Simulation summary

ruthenium (Ru) (space group #194), [2-1-10] compression with full transverse and shear relaxation / r²SCAN (remark: past the first instability in r2SCAN) / ε_trans (⊥ load, ⊥ [0001]) at ε_axial = −14% 5.1 % / ε_trans (⊥ load, ⊥ [0001]) at ε_axial = −15.3% 6.3 % / ε_trans (⊥ load, ⊥ [0001]) at ε_axial = −16% 7.4 % / ε_trans (⊥ load, ⊥ [0001]) at ε_axial = −16.2% 7.8 % / ε_trans (⊥ load, ⊥ [0001]) at ε_axial = −16.5% 8.5 % / ε_trans (⊥ load, ⊥ [0001]) at ε_axial = −17% 9.6 %
indium phosphide (InP) (space group #216), tensile axis [111], superimposed isotropic tension held at 2 GPa, remaining stresses relaxed, with the hydrostatically expanded crystal as the stress and strain reference / r²SCAN / lateral strain ε_lat normal to the plane containing the load axis and [1-10] at 15% longitudinal tensile strain -1.5 % / lateral strain ε_lat normal to the plane containing the load axis and [1-10] at 16.2% longitudinal tensile strain -1.4 % / lateral strain ε_lat normal to the plane containing the load axis and [1-10] at 17.5% longitudinal tensile strain -1.3 %
gallium arsenide (GaAs) (space group #216), ordered alloy formed by replacing 1 out of every 8 As atoms with Si, charge-neutral Ga8As7Si cell with F-43m symmetry, under [111] uniaxial tensile stress, remaining stresses zero / r²SCAN / lateral strain ε_lat normal to the plane containing the load axis and [1-10] at 15% longitudinal tensile strain -1.9 % / lateral strain ε_lat normal to the plane containing the load axis and [1-10] at 16.6% longitudinal tensile strain -2.0 % / lateral strain ε_lat normal to the plane containing the load axis and [1-10] at 17.5% longitudinal tensile strain -1.9 % / lateral strain ε_lat normal to the plane containing the load axis and [1-10] at 18.8% longitudinal tensile strain -1.9 % / lateral strain ε_lat normal to the plane containing the load axis and [1-10] at 20% longitudinal tensile strain -1.9 %
Ge (space group Fd-3m), under a constant hydrostatic pressure of 8 GPa, in tension along [111], other stresses relaxed, stress and strain counted from the hydrostatic state / r²SCAN / lateral strain ε_lat normal to the plane containing the load axis and [1-10] at 15% longitudinal tensile strain -2.3 % / lateral strain ε_lat normal to the plane containing the load axis and [1-10] at 17.5% longitudinal tensile strain -2.9 % / lateral strain ε_lat normal to the plane containing the load axis and [1-10] at 20% longitudinal tensile strain -3.4 % / lateral strain ε_lat normal to the plane containing the load axis and [1-10] at 22.5% longitudinal tensile strain -3.9 % / lateral strain ε_lat normal to the plane containing the load axis and [1-10] at 25% longitudinal tensile strain -4.7 %
titanium aluminide (TiAl) (space group #123), L10 structure, in tension along [001], other stresses relaxed / r²SCAN / transverse strain along [100] at 15% tensile strain -3.8 % / transverse strain along [100] at 17.5% tensile strain -4.1 %
copper (Cu) (space group #225), tensile axis [111], superimposed isotropic tension held at 2 GPa, remaining stresses relaxed, with the hydrostatically expanded crystal as the stress and strain reference / r²SCAN / transverse strain along [1-10] at 1% tensile strain -0.2 % / transverse strain along [1-10] at 2.5% tensile strain -0.6 % / transverse strain along [1-10] at 5% tensile strain -1.1 % / transverse strain along [1-10] at 7.5% tensile strain -1.5 % / transverse strain along [1-10] at 10% tensile strain -1.8 %
Al (space group Fm-3m), under a constant hydrostatic pressure of 8 GPa, in tension along [100], other stresses relaxed, stress and strain counted from the hydrostatic state / r²SCAN / lateral strain ε_lat normal to the plane containing the load axis and [010] at 15% longitudinal tensile strain -3.2 %
cobalt disilicide (CoSi2) (space group #225), C1 fluorite lattice, compression ∥ [100], all other σij = 0 / r²SCAN (remark: past the first instability in r2SCAN) / ε_trans (⊥ load, ⊥ [010]) at ε_axial = −26% 11.2 % / ε_trans (⊥ load, ⊥ [010]) at ε_axial = −28% 12.7 % / ε_trans (⊥ load, ⊥ [010]) at ε_axial = −30% 14.4 %